First-principles data

SevenNet-0 (machine-learned potential) run on ordered Si0.5Ge0.5 (space group C2/m, #12), neutral V_Si (site 2 of 3), supercell size: 36 atoms, chemical potential limit: Si-rich finished: formation energy = 2.14 eV
optB88-vdW run on HfReSi (space group P31m, #157), neutral Hf_Re, pure-element reservoirs, 27-atom supercell (remark: doubtful: it includes the strain energy of another functional's geometry) finished: formation energy = 1.55 eV
PET-OMat-S (machine-learned potential) run on Sn3PtSe8 (space group P-3m1, #164), neutral V_Se (site 4 of 4), pure-element reservoirs, 36-atom supercell (remark: doubtful: it includes the strain energy of another functional's geometry) finished: formation energy = 0.95 eV
LDA run on HfGeO4 (space group I41/a), neutral Ge-on-Hf antisite, 24-atom cell, from the pure elements (remark: doubtful: it includes the strain energy of another functional's geometry) finished: formation energy = 8.28 eV
SevenNet-l3i5 (machine-learned potential) run on MgO (space group R-3m), neutral Li interstitial, under -2.4% of biaxial strain in the (111) plane, 32-atom cell, Mg-rich finished: formation energy = 4.39 eV
PBEsol run on Hf4C3N (space group Pm-3m, #221), neutral N_C, pure-element reservoirs, 32-atom supercell finished: formation energy = -2.08 eV
PBEsol run on Ge2Si5 (space group Cm, #8), neutral V_Si (site 3 of 10), supercell size: 42 atoms, chemical potential limit: Si-rich finished: formation energy = 3.06 eV
r2SCAN+D3(BJ) run on TaNb3PN3 (space group Pm, #6), neutral H_i, pure-element reservoirs, 32-atom supercell (remark: doubtful: it includes the strain energy of another functional's geometry) finished: formation energy = 0.20 eV